Within HLE17, Se1 Te1 Zr1 in P2_1/m, monoclinic (under 8 GPa) is found to have an average DOS within approximately ±0.2 eV of the Fermi level of 0.215 states/eV per atom.

Within BEEF-vdW, Mo1 Os1 Ta2 in Fm-3m, cubic ((111) plane strained biaxially by +1.5%) is found to have an average DOS within approximately ±0.2 eV of the Fermi level of 0.267 states/eV per atom, a ⟨vF⟩ of 4.745 10⁵ m/s, an E_strain of 9.780 meV atom⁻¹ and an average of the two in-plane principal stresses (tension taken as positive) of 6.355 GPa.

C1 Mo2 Sn1 in R3m, rhombohedral was studied in PBEsol, where its calculated bandgap equals 0.00 eV.

Cl8 Hg2 K2 Pd1 in C2/m, monoclinic ((100) plane strained biaxially by -1.5%) was studied in LDA (remark: doubtful: it relaxed to a cell whose proportions differ from the given one's by over 8%), where its calculated bandgap equals 1.30 eV.

Within HSE06+D3(BJ), Nb2 Se8 Ti1 W1 in Pmm2, orthorhombic (remark: doubtful: it includes the strain energy of another functional's geometry) is found to have a heat of formation of -0.90 eV atom⁻¹.

Within HSE06+D3, C8H2Cl4O4 in C2/m, monoclinic (under 3 GPa) is found to have a calculated bandgap of 4.39 eV.

Within GAM, Pb2Cd2SnS5 in I4mm (-1% biaxial strain in the (110) plane) is found to have a V/N of 26.0 Å^3/atom.

C1 Sc4 in Cmce, orthorhombic (lattice parameters set to Sc4O values) was studied in r²SCAN, where its ⟨dNN⟩ equals 2.257 Å and its mean C-site bond distance (CN = 6) equals 2.268 Å.